| crystal | case | functional | remark | log10 of the Mo(110)/Si3N4 uptake rate ratio at 250 °C | log10 of the Mo(110)/Si3N4 uptake rate ratio at 400 °C |
|---|---|---|---|---|---|
| bare Mo(110) versus amorphous Si3N4 with 4.3 NH2 and 4.3 NH per nm² | initial uptake of MoF6 with no inhibitor, precursor at 10 Pa | transition-state theory on optB88-vdW//r2SCAN+rVV10 (no better than guessing on published processes) | r2SCAN+rVV10 missed its lab check on sticking probabilities; first steps on ideal surfaces, not a film's selectivity; one patch of a glass that a learned potential made; the slab has a lower form; this approach missed its lab check on selectivity; uptake on Mo(110) may be too high | 0.5 | 1.8 |